Calculated properties

Q: What does HSE06+D3(BJ) give for CO2 (#15) (at 1.5 GPa) (remark: doubtful)?
A: The hole mass (harmonic mean over directions) is 2.654 m_e.

Q: What does GGA-PBEsol give for In4Al2P3As3 (#156) (on the lattice of In4Ga2P3As3)?
A: The hole mass (harmonic mean over directions) is 0.121 m_e, the shear modulus (Hill average) is 32.59 GPa, the Young's modulus (Hill average) is 83.99 GPa, the elastic constant C11 is 116.3 GPa and the elastic constant C12 is 44.56 GPa.

Q: What does r2SCAN+D3(BJ) give for LaSeCl (#59)?
A: The hole mass (harmonic mean over directions) is 0.697 m_e.

Task: estimate the r²SCAN result for CdZn6Se7 (#160).
Answer: hole mass (harmonic mean over directions) 0.442 m_e, shear modulus (Hill average) 26.74 GPa, Young's modulus (Hill average) 70.22 GPa, elastic constant C11 103.9 GPa and elastic constant C12 43.38 GPa

Task: estimate the rVV10 result for C10H10Cl6IN2P (C2/m) (remark: doubtful).
Answer: hole mass (harmonic mean over directions) 1.759 m_e

Task: estimate the BEEF-vdW result for Al4P3Sb (P-4m2) (on the lattice of Al4As3Sb) (remark: doubtful).
Answer: hole mass (harmonic mean over directions) 0.375 m_e

Q: What does r2SCAN+D3(BJ) give for C34H22S4 (#12) (at 1.5 GPa)?
A: The hole mass (harmonic mean over directions) is 0.913 m_e.

Q: What does rVV10 give for C22H18O2 (#2) (at 2 GPa) (remark: doubtful)?
A: The hole mass (harmonic mean over directions) is 3.534 m_e.

Q: What does MVS give for K2NiF4-type Sr2SnO4 (#139) (at 1.5 GPa)?
A: The hole mass (harmonic mean over directions) is 1.396 m_e.

Q: What does r²SCAN give for Sc2C2N4O (#15) (remark: doubtful)?
A: The hole mass (harmonic mean over directions) is 1.506 m_e.

Q: What does rev-vdW-DF2 give for trippkeite (CuAs2O4) (remark: doubtful)?
A: The hole mass (harmonic mean over directions) is 3.046 m_e.

Task: estimate the GGA-PBEsol result for Ca4TiN4 (#2) (-3% uniaxial strain along [001], other dimensions held).
Answer: hole mass (harmonic mean over directions) 1.316 m_e, energy relative to the unstrained cell 6.274 meV/atom and uniaxial stress, positive in tension -4.156 GPa

Task: estimate the SCAN+rVV10 result for YInAl2N4 (#12) (remark: doubtful).
Answer: hole mass (harmonic mean over directions) 0.988 m_e

Q: What does mBJ give for LaGaN2 (#152) (-2.4% uniaxial strain along [0001])?
A: The hole mass (harmonic mean over directions) is 1.536 m_e.

Task: estimate the GGA-PBEsol result for Mg2CdZn4O7 (R3m) (-4.5% uniaxial strain along [0001]).
Answer: hole mass (harmonic mean over directions) 0.540 m_e, energy relative to the unstrained cell 13.48 meV/atom and uniaxial stress, positive in tension -7.235 GPa

Task: estimate the GGA-PBEsol result for SiO2 (P212121).
Answer: hole mass (harmonic mean over directions) 1.789 m_e

Task: estimate the r2SCAN+D3(BJ) result for ordered Cs2Rb2Zn0.5Hg0.5Bi2 (#12) (at 0.5 GPa) (remark: doubtful).
Answer: hole mass (harmonic mean over directions) 1.147 m_e

Task: estimate the WC result for InGa4AlN6 (P3).
Answer: hole mass (harmonic mean over directions) 0.423 m_e

Q: What does r2SCAN+rVV10 give for Cd2ZnC10N4O8H14Cl4 (#2) (remark: doubtful)?
A: The hole mass (harmonic mean over directions) is 2.844 m_e.

Q: What does r²SCAN give for Mg2HfGeO6 (R3) (remark: doubtful)?
A: The hole mass (harmonic mean over directions) is 1.685 m_e.

Q: What does r²SCAN give for Mn2GeSe4 (#121) (-2.4% uniaxial strain along [001], other dimensions held) (remark: doubtful: it relaxed to a cell whose proportions differ from the given one's by over 8%)?
A: The hole mass (harmonic mean over directions) is 1.802 m_e, the largest spin moment on one atom is 4.328 μB, the orbital moment of the most magnetic element is 0.008 μB, the energy relative to the unstrained cell is 2.331 meV/atom and the uniaxial stress, positive in tension is -1.185 GPa.

Q: What does r²SCAN give for La4PdO7 (#12)?
A: The hole mass (harmonic mean over directions) is 1.925 m_e.

Q: What does optB88-vdW give for KAlSiO4 (#82)?
A: The hole mass (harmonic mean over directions) is 2.286 m_e.

Q: What does r²SCAN give for BaNa2GeSSe3 (#8) (-1% biaxial strain in the (001) plane)?
A: The hole mass (harmonic mean over directions) is 1.027 m_e, the energy relative to the unstrained cell is 1.059 meV/atom and the mean in-plane stress, positive in tension is -0.668 GPa.